Compound; Symmetry; Case; Functional; Remark; Magnetization M [μB/atom]; experiment
ordered Zr0.5Ti0.5Cu; P4mm; -; GGA-PBE; -; 0.30; -
MnP2O7; P6_3/m; spins alternating (0001) planes; DFT-LDA; -; 0.00; -
L12 CoPd3; -; at 4 GPa; GGA-PBEsol; -; 0.75; CoPd3 (phase not stated) at ambient pressure: saturation moment per atom = 0.84 μB
Ba2CrSi2O8; Pba2; -; PBE+U; -; 0.15; -
VFe2Sn; Fm-3m; -; r2SCAN meta-GGA; "not the ground state; doubtful"; 0.77; -
2H-cesium nickel fluoride; -; -; r2SCAN meta-GGA; -; 0.40; CsNiF3 (phase not stated): saturation moment per atom = 0.12 μB (4.2 K, not the form ordering near 2.7 K)
Rb3MnF6; I4/mmm; -; GGA-PBEsol; -; 0.40; -
Ti2CrN3; C2/c; -; r2SCAN meta-GGA; -; 0.33; -
TiMn2Pd3; P31m; -; GGA-PBE; -; 0.78; -
Li4MnCo3O8; C2/m; -; HSE06 hybrid DFT; -; 0.25; -
Co3Ni3Sb2; P4mm; -; GGA-PBEsol; -; 0.15; -
SrCaRu2O6; I-42m; -3% uniaxial strain along [110]; GGA-PBEsol; -; 0.30; -
Lu2MoN2O2; P-6m2; at 2.5 GPa; PBE+U; -; 0.11; -
rock-salt CrN; Fm-3m; -; GGA-PBE; not the ground state; 1.38; -
MnPC; Pmm2; on the lattice of RePC; revTPSS; -; 1.18; -
Ba2RuNbO6; P4/mmm; +3% uniaxial strain along [110], other dimensions held; WC; -; 0.11; -